DFT results

Compound  System  Theory  Remark  Result
aminated monoclinic HfO2(001) with 3.8 bridging NH2 and 3.8 bridging OH per nm²  band of the rock of NH2 bonded to two Hf (one mode per cell) at the reacting site after the step N-H* + MoO2Cl2 → N-MoO2Cl* + HCl, 1.1 nm² surface cell  PBEsol  not checked against measurements; the product may have lower forms  infrared intensity (per cell, field normal to the surface) 4.2 km/mol
reaction Ru(C6H6)(tmm)* → Ru(C6H6)* + tmm* on Ru(0001) precovered with 7.5 NH per nm²  1.59 nm² cell, tmm: trimethylenemethane  RPBE//rev-vdW-DF2  the layer has a lower arrangement that the search missed; the barrier may be too high, as the path starts above the reactants' lowest state; the clean surface's value is doubtful; it binds differently on the clean surface  energy of the transition state less that on the clean surface, both relative to the gas 0.98 eV
scission of W(CH3)6* into W(CH3)5* and CH3* on Si-terminated WSi2 (112) in its tetragonal form, precovered with 14.5 silicon atoms per nm²  supercell area of 1.24 nm²  optB88-vdW//rev-vdW-DF2  the same calculation in rev-vdW-DF2 missed its lab check on clean surfaces' barriers; the search may have missed a lower arrangement of the layer; it binds differently on the clean surface  energy of the transition state less that on the clean surface, both relative to the gas 0.48 eV
substoichiometric polar Pca2_1 Hf0.5Zr0.5O2 with uncompensated oxygen vacancies occupying 3.12% of the O sublattice  ε = 0% (biaxial), (111) film, Hf16Zr16O62 SQS supercell, uniform P reversal, spacer and polar layers trading places  HSE06 on r2SCAN+rVV10 geometries  -  calculated band gap (at the transition state) 2.00 eV
SiHI2 adsorbed on Ni/Si-terminated NiSi(111) precovered with 1.3 iPr-amd per nm²  1.54 nm² cell, iPr-amd: N,N'-diisopropylacetamidinate  rev-vdW-DF2  this method missed its lab check on clean surfaces  formation energy (against HI(g), SiH4(g) and H2(g)) -2.56 eV
bond-breaking step CH3CH(CH3)OH* → CH3CH(CH2)OH* + H* on chlorine-precovered molybdenum (110), 8.0 Cl nm⁻²  supercell area of 1.12 nm²  RPBE//rev-vdW-DF2  the barrier may be too high, as the path starts above the reactants' lowest state; the layer rearranges into a higher form than its reference, and a lower one may exist  energy of the transition state relative to the gas-phase reactant 2.77 eV; energy of the transition state less that on the clean surface, both relative to the gas 1.93 eV
H-transfer step from adsorbed CH3CH(CH3)O to the Co(0001) surface, CH3CH(CH3)O* → CH3C(CH3)O* + H*  -  harmonic transition-state theory on rev-vdW-DF2  this method missed its lab check on barriers  log10 of the forward rate constant in s⁻¹ (200 °C) 5.4; log10 of the forward rate constant in s⁻¹ (300 °C) 6.7; log10 of the forward rate constant in s⁻¹ (400 °C) 7.7; log10 of the backward rate constant in s⁻¹ (300 °C, per site at unit coverages) 8.4
Al(C2H5)Cl2* → Al(C2H5)Cl* + Cl* on Al/Ru-terminated RuAl(110)  -  optB88-vdW//rev-vdW-DF2  the same calculation in rev-vdW-DF2 missed its lab check; the saddle is mainly another motion than the bond's breaking  activation barrier from the adsorbed reactant 0.24 eV; energy of the transition state relative to the gas-phase reactant -2.10 eV